PBEsol predicts that SrCaTa2N2O4 (Pm) has an electron band mass of 0.67 m_0.
r2SCAN+rVV10 predicts that a neutral Al vacancy (next to 9 Al, 2 La and 1 Pd) in LaPdAl11 (P-1) (26-atom cell) has a density of electronic states g(E) within roughly 0.4 eV on either side of the Fermi level of 0.409 states/eV per atom.
HSE06 predicts that tantalum incorporated on the titanium sublattice in SnB2TiO6 (R-3) (1 in 4) has a calculated HOMO-LUMO energy gap ΔEHL of 0.793 eV, a total spin moment per cell of 1 μ_B and a largest atomic spin magnetic moment of 0.710 μ_B.
HSE06 gives antimony incorporated on the selenium sublattice (site 1 of 5) in Mg2Cd4SSe5 (Pm) (1 in 10) (remark: doubtful: it includes the strain energy of another functional's geometry) a ΔE_sub of 3.15 eV.
EAM (force field) gives the (11-20) surface of Cu2Al3 (P-3m1) (8.2 Å film) a surface energy σ of 1.10 J/m².
PBEsol predicts that In2GeSiO7 (Cm) has a calculated largest energy gap near the Fermi level of 2.465 eV and a calculated HOMO-LUMO energy gap ΔEHL of 2.465 eV.
r2SCAN gives BaVNiP2 (I-4m2) a density of electronic states g(E) within roughly 0.4 eV on either side of the Fermi level of 0.428 states/eV per atom, a degree of spin polarisation around EF of 43.30 % and a largest atomic spin magnetic moment of 1.345 μ_B.
r2SCAN gives the (111) surface plane of Sc6In2N (Fm-3m) (5.1 Å film) a surface energy σ of 1.31 J/m².
HSE06 predicts that lanthanum incorporated on the scandium sublattice in Mg2ScZn (I4/mmm) (1 in 10) has a ΔE_sub of 0.02 eV.
PBEsol predicts that neutral interstitial calcium in Ca6Ag16N (Im-3m) (46-atom cell) has a density of electronic states g(E) within roughly 0.4 eV on either side of the Fermi level of 0.379 states/eV per atom.
r2SCAN predicts that neutral interstitial magnesium in Mg7Al (I4/mmm) (40-atom cell, Al-rich) (remark: doubtful) has a ΔEf of 1.80 eV.
SCAN+rVV10 predicts that a 2D sheet of WMoS2Te2 (P2/m) (2 layers) has an ionisation energy of 6.02 eV.
HSE06 predicts that Ti3VMo4Pd4 (I4mm) has a volume per atom of 15.1 Å³ per atom.
LDA gives Sc2CoAs (Amm2) (remark: doubtful: it includes the strain energy of another functional's geometry) an E_f of -0.88 eV/atom.
SCAN+rVV10 gives Pb substituting for Ga (site 3 of 6) in Ga6AlP3As4 (Cm) (1 in 18) (remark: doubtful: it includes the strain energy of another functional's geometry) a ΔE_sub of 2.08 eV.
r2SCAN predicts that the (10-10) surface plane of TiNbSi (P-62m) (17.6 Å film) has a work function of 4.15 eV.